Simulation summary

According to DFT-r2SCAN, Sc2Rh3Ga9(010) surface (C2/c, monoclinic) has a surface energy of 1.39 J/m2. At the DFT-PBEsol level, Zr4N5H(31-2) surface (Cm, monoclinic) shows a surface energy of 1.35 J/m2. According to r2SCAN+rVV10, Rh3Bi14(111) surface (Fddd, orthorhombic) has a surface energy of 0.44 J/m2. According to DFT-r2SCAN, Cu2RuSiSe4(110) surface (I-42m, tetragonal) has a surface energy of 0.16 J/m2. At the r2SCAN+rVV10 level, LaCu3S3(10-14) surface (R-3c, rhombohedral) shows a surface energy of 0.59 J/m2. At the DFT-r2SCAN level, BiIn2O3F3(131) surface (P21/c, monoclinic) shows a surface energy of 0.57 J/m2. At the DFT-r2SCAN level, ordered MgSn0.5Si0.5N2(112) surface (I-42m, tetragonal) (remark: may be polar) shows a surface energy of 2.56 J/m2. According to DFT-r2SCAN, Ta5PtZn2(112) surface (P-4m2, tetragonal) has a surface energy of 2.43 J/m2. At the DFT-r2SCAN level, Mg2Ir5BeB2(210) surface (P4/mbm, tetragonal) shows a surface energy of 2.27 J/m2. According to r2SCAN+rVV10, Ir4Si3As2Te3(101) surface (C2, monoclinic) has a surface energy of 1.49 J/m2. At the DFT-r2SCAN level, Ti3AlGeSi4(133) surface (Cmc21, orthorhombic) shows a surface energy of 1.62 J/m2. At the DFT-r2SCAN level, the (001) surface of Zn7Ge(SH)8Cl8 (P1) shows a surface energy of 0.21 J/m2. At the DFT-PBEsol level, Ti10O19(20-9) surface (C2/m, monoclinic) shows a surface energy of 0.78 J/m2. According to DFT-r2SCAN, the (201) surface of PbVO3 (P4mm) (remark: may be polar) has a surface energy of 0.80 J/m2. At the r2SCAN+U level, the (100) surface of GeMoO4 (P21/c) shows a surface energy of 1.46 J/m2. At the DFT-r2SCAN level, the (101) surface of Nb3S5 (P42/n) shows a surface energy of 0.37 J/m2.